crystal; symmetry; case; functional; remark; result
Ba2BiSbO6(0001)/Sc2O2S(0001) junction; -; -; r2SCAN+rVV10 with HSE06 band edges; this method missed its lab check; conduction band offset ΔEc (positive if lower in Sc2O2S) -0.07 eV
monoclinic OsGd4Br4; #15; 189Os nuclear gamma resonance (NGR) spectrum; r2SCAN+rVV10; -; "Os quadrupole coupling constant 9.64 mm/s; principal component of the electric field gradient at the osmium site 13.5 ×10²¹ V/m²; quadrupole asymmetry parameter for osmium 0.12"